DFT results

Sc5Bi2 (space group Pnma) by DFT-PBEsol => average volume per atom 24.7 Å3/atom
eta-Mo3Fe3N (space group Fd-3m) by Meep, on r²SCAN => image contrast of the mask's dense lines 92.6 %, two-pitch best-focus delta of the mask 10.9 nm
Li2SrSiO4 (lithium strontium orthosilicate) (space group P3_121) by DFT-r2SCAN => average volume per atom 11.3 Å3/atom
AgAlTeS (space group I2_12_12_1) by r²SCAN with the gap of HSE06, with independent particles => n_max at 1310 nm 2.56
TlSn2Se3 (space group P-3m1), (10-11) surface by r²SCAN+rVV10 => work function 4.49 eV
RbBiS2 (space group R-3m) by derived from AMSET without the carriers' screening of phonons (r²SCAN's bands fitted to HSE06's, with spin-orbit coupling), and from the phonons' Boltzmann equation (r²SCAN+rVV10) => ZT_max (n-type, T = 900 K, κ_ph scaled from 300 K) 0.344
NiRhTeO6 (space group P4_2nm) by Boltzmann equation in r²SCAN+U => wave-like tunneling fraction of the lattice thermal conductivity at room temperature from the Boltzmann transport equation with r2SCAN+U 1.09 %, mean relative phonon linewidth at room temperature (r2SCAN+U) 0.8 %
ZrAuIn (space group F-43m) by an optimally tuned hybrid (PBE-based) => tuned percentage of short-range HF exchange 13.8 %, Wannier function spread (tuning orbital) 7.16 Å²
Sr2SnO4 (strontium orthostannate) (space group Cmce), (100) surface by r²SCAN+rVV10 => γ_surf 1.23 J/m^2
ordered Cd0.2Zn0.8S (space group P3m1) by DFT-r2SCAN => lattice contribution to the thermal conductivity along a at room temperature (Boltzmann transport, r2SCAN functional) 13.09 W/m·K, lattice thermal conductivity along the b axis at room temperature (BTE, r2SCAN) 13.09 W/m·K, c-axis κ_lat at room temperature from first-principles Boltzmann transport (r²SCAN) 7.30 W/m·K, cutoff MFP giving half of the total lattice thermal conductivity at room temperature by the BTE with the r2SCAN meta-GGA 143.5 nm, mean κ_lat at room temperature with no phonon–isotope scattering (r2SCAN phonon BTE) 11.79 W/m·K, r2SCAN four-phonon scattering fraction for heat-carrying modes at room temperature 20.2 %
Tl2Te3O7 (space group P-1) by r²SCAN+rVV10 => cutoff MFP giving half of the total lattice thermal conductivity at room temperature by the BTE with the r2SCAN meta-GGA 3.2 nm, four-phonon (4ph) share of scattering among the phonons responsible for heat transport at room temperature from the Peierls–Boltzmann equation in r2SCAN 16.9 %
LuZrGe4 (space group Amm2) by DFT-r2SCAN => bulk modulus B_0 97 GPa
ordered In0.75Ga0.25N (space group Cm) by G0W0 from r²SCAN (with r²SCAN's spin-orbit coupling added) => computed spin-orbit-corrected G0W0 minimum direct gap 0.82 eV, computed difference between the direct and fundamental band gaps (G0W0+SOC) 0.00 eV
(321) ordered Ag2Te0.5Se2.5 surface (space group I4/m) by r²SCAN+rVV10 => γ_surf 0.56 J/m^2
Ac6IrO12 (space group R-3) by DFT-r2SCAN => cutoff MFP giving half of the total lattice thermal conductivity at room temperature by the BTE with the r2SCAN meta-GGA 43.0 nm, four-phonon (4ph) share of scattering among the phonons responsible for heat transport at room temperature from the Peierls–Boltzmann equation in r2SCAN 4.7 %
NbO(AsO4) (space group Cc), (22-1) surface by DFT-r2SCAN (remark: may be polar) => γ_surf 1.09 J/m^2
Cs4Fe2O5 (space group C2/c) by r²SCAN+U+rVV10 => average volume per atom 22.0 Å3/atom
MgBeSi2As4 (space group I-4), temperature: 900, bands: hse06, carriers: holes, doping: 19 by AMSET without the carriers' screening of phonons (r²SCAN's bands fitted to HSE06's, without spin-orbit coupling) => S (AMSET, p = 10¹⁹ cm⁻³, T = 900 K) 517 μV K⁻¹, peak thermoelectric power factor (PF) for holes calculated with AMSET at 900 K 53.7 μW/(cm K²), p-type PF_max (AMSET, best axis, 900 K) 56.1 μW/(cm K²), best-to-worst-axis S²σ ratio at 900 K from AMSET, at the hole concentration that maximises the best-axis S²σ 1.1, peak p-type ZT at 900 K with an assumed lattice thermal conductivity 2.19
ZnInPS (space group R3m) by HSE06+D3 => computed bandgap 1.77 eV
LiSb2Te4 (space group R-3m) by r²SCAN+rVV10 => ω_p (E ∥ a) 3.35 eV, ħω_p,b 3.35 eV, ħω_p,c 2.27 eV, max. eigenvalue of the ω_p tensor 3.35 eV
melilite-type Sr2ZnGe2OS6 by AMSET (on r²SCAN's bands) => electron drift mobility in the photodiode 73.7 cm2/V·s, hole mobility in the photodiode 4.1 cm2/V·s
ScB3O6 (space group Ibam), temperature: 300 by Boltzmann equation in r²SCAN => average lattice thermal conductivity at room temperature from the Boltzmann transport equation with r2SCAN 7.19 W/m·K, κ_lat along the lowest-conductivity axis (T = 300 K, r²SCAN) 5.49 W/m·K, r2SCAN anisotropy ratio (max/min) of the lattice thermal conductivity κ_L at room temperature 1.8, mean relative phonon linewidth at room temperature (r2SCAN) 2.0 %, fractional contribution of intermode tunnelling to κ_ph at room temperature from the phonon Boltzmann equation in r2SCAN 8.17 %
BaCuO2 (barium cuprate) (space group P4/mmm) by DFT-r2SCAN => net magnetization 0.00 μB per atom
SrZn2O3 (space group Cmc2_1), temperature: 300 by DFT-r2SCAN => r2SCAN-BTE phonon thermal conductivity at room temperature, maximised over all directions 5.21 W/m·K, mean κ_lat at room temperature with no phonon–isotope scattering (r2SCAN phonon BTE) 4.46 W/m·K, four-phonon (4ph) share of scattering among the phonons responsible for heat transport at room temperature from the Peierls–Boltzmann equation in r2SCAN 7.5 %, cutoff MFP giving half of the total lattice thermal conductivity at room temperature by the BTE with the r2SCAN meta-GGA 13.9 nm, lattice contribution to the thermal conductivity along a at room temperature (Boltzmann transport, r2SCAN functional) 3.48 W/m·K, lattice thermal conductivity along the b axis at room temperature (BTE, r2SCAN) 4.53 W/m·K